Simulation summary

Within DD-RSH-CAM, C in an interstitial position in InAl$_{7}$N$_{8}$ (Cm) (ordered alloy) (remark: a lower state may be missing; this method missed its lab check) is found to have an acceptor ionization energy (0/−1) of 4.26 eV, an E$_{c}$ − ε(0/−1) of 0.97 eV, an ε(−1/−2) − E$_{v}$ of 4.66 eV and an E$_{c}$ − ε(−1/−2) of 0.57 eV.
vanadium on W's site in free-standing monolayer 2H-WSe2 was studied in HSE06 (remark: such values missed their lab check), where its ε(+1/0) − E$_{v}$ equals -0.15 eV, its donor ionization energy (+1/0) equals 2.22 eV, its defect level ε(+1/0) with respect to the vacuum level equals -5.62 eV, its acceptor ionization energy (0/−1) equals 0.64 eV, its E$_{c}$ − ε(0/−1) equals 1.43 eV and its defect level ε(0/-1) with respect to the vacuum level equals -4.83 eV.
Interstitial Mo in B-Ta2O5 (C2/c) was studied in HSE06 (remark: a lower state may be missing; less sure for a partly filled d or f shell; the host's gap is unsure; this method missed its lab check), where its ε(+5/+4) − E$_{v}$ equals 2.25 eV, its E$_{c}$ − ε(+5/+4) equals 2.51 eV, its ε(+4/+3) − E$_{v}$ equals 2.67 eV, its E$_{c}$ − ε(+4/+3) equals 2.09 eV, its ε(+1/0) − E$_{v}$ equals 3.77 eV and its donor ionization energy (+1/0) equals 0.99 eV.
O on N's site next to interstitial O in β-Si3N4 (P63/m) (in its lowest form at each charge) was studied in DD-r²SCAN (remark: not checked against measurements), where its acceptor ionization energy (0/−1) equals 1.86 eV, its pressure coefficient of ε(0/-1) − E$_{V}$ equals -7 meV/GPa and its rate of change with pressure of E$_{C}$ − E$_{T}$ for the (0/-1) level equals 21 meV/GPa.
A vacancy on the Ga sublattice in GaN (total spin moment of 0 μB in the +1 charge state and 1 μB in the 0 charge state, with a metastable structure in the 0 charge state) was studied in HISS (remark: the spin is unsure; may be a broken-symmetry spin state; this method missed its lab check), where its ε(+1/0) − E$_{v}$ equals 1.28 eV and its donor ionization energy (+1/0) equals 2.78 eV.
Within HSE06, F in an interstitial position adjacent to H in an interstitial position in InGaZnO$_{4}$ (P2/m) (ordered cation arrangement, net magnetization 2 μB (q = +2), 1 μB (q = +1)) (remark: the same atoms are lower as another defect) is found to have an ε(+2/+1) − E$_{v}$ of 0.05 eV and an E$_{c}$ − ε(+2/+1) of 2.97 eV.
Interstitial Ag in monoclinic HfO2 (P21/c) (net spin 1 μB at charge 0 and 0 μB at charge -1) was studied in HISS (remark: one charge is never the lowest (negative U); this method missed its lab check), where its acceptor ionization energy (0/−1) equals 5.38 eV and its E$_{c}$ − ε(0/−1) equals 1.19 eV.
Within DD-RSH-CAM, Ge on As's site in alpha-As2Te3 (C2/m) (on the 4i site with 6 Te neighbours at a mean 2.87 Å) (remark: spin-orbit coupling matters here, and is left out; may be too deep; a charge may not be stable; this method missed its lab check) is found to have an acceptor ionization energy (0/−1) of 0.14 eV and an E$_{c}$ − ε(0/−1) of 0.47 eV.
Mn substituting for Hf in HfZrO$_{4}$ (Pc) (total magnetization (μB): 2 for q = +1, 3 for q = 0) was studied in HSE06 (remark: the spin is unsure; may be a broken-symmetry spin state), where its ε(+1/0) − E$_{v}$ equals 0.86 eV and its donor ionization energy (+1/0) equals 4.76 eV.
As on N's site in wurtzite AlN (P63mc) (in its lowest form at each charge) was studied in DD-r²SCAN (remark: the spin is unsure; not checked against measurements), where its ε(+2/+1) − E$_{v}$ equals 1.01 eV, its pressure coefficient of ε(+2/+1) − E$_{V}$ equals 3 meV/GPa and its rate of change with pressure of E$_{C}$ − E$_{T}$ for the (+2/+1) level equals 41 meV/GPa.
Cr in an interstitial position in α-AlF$_{3}$ (R$\bar{3}$c) was studied in r²SCAN with HSE06 band edges (remark: a lower state may be missing; less sure for a partly filled d or f shell; an unsure finite-size correction; the host's gap may be too narrow), where its ε(+2/+1) − E$_{v}$ equals 5.66 eV and its E$_{c}$ − ε(+2/+1) equals 4.86 eV.
Within HSE06, interstitial Pt in 4H-SiC (P63mc) (net spin 1 μB at charge -1 and 0 μB at charge -2) is found to have an ε(−1/−2) − E$_{v}$ of 3.00 eV and an E$_{c}$ − ε(−1/−2) of 0.14 eV.
Mn substituting for La in A-La$_{2}$O$_{3}$ (ground-state configuration in each charge state) was studied in r2SCAN (remark: not checked against measurements), where its ε(+2/0) − E$_{v}$ equals 1.21 eV, its pressure coefficient of ε(+2/0) − E$_{V}$ equals -29 meV/GPa and its rate of change with pressure of E$_{C}$ − E$_{T}$ for the (+2/0) level equals 31 meV/GPa.
As substituting for Ge in cristobalite-like GeSe$_{2}$ (I$\bar{4}$2d) was studied in r²SCAN+rVV10 with HSE06 band edges (remark: a charge may not be stable; this method missed its lab check), where its ε(+1/0) − E$_{v}$ equals 1.03 eV, its donor ionization energy (+1/0) equals 1.34 eV, its acceptor ionization energy (0/−1) equals 1.14 eV and its E$_{c}$ − ε(0/−1) equals 1.24 eV.
an extra Ru atom in borosilicate glass with four B to 15 Si (mean over cells' lowest sites) was studied in r²SCAN+rVV10 on r²SCAN geometries (remark: not checked against measurements; the glass is a bond-switching model), where its ε(+2/+1) − E$_{v}$ equals 1.10 eV, its ε(+1/0) − E$_{v}$ equals 3.41 eV and its acceptor ionization energy (0/−1) equals 4.28 eV.
an adatom of Se on free-standing monolayer SnSe (puckered) was studied in r²SCAN+rVV10 + spin-orbit coupling (remark: one charge is never the lowest in HSE06 (negative U); such values missed their lab check), where its acceptor ionization energy (0/−1) equals 0.93 eV, its E$_{c}$ − ε(0/−1) equals 0.37 eV, its defect level ε(0/-1) with respect to the vacuum level equals -3.72 eV, its ε(−1/−2) − E$_{v}$ equals 0.94 eV, its E$_{c}$ − ε(−1/−2) equals 0.36 eV and its defect level ε(-1/-2) with respect to the vacuum level equals -3.71 eV.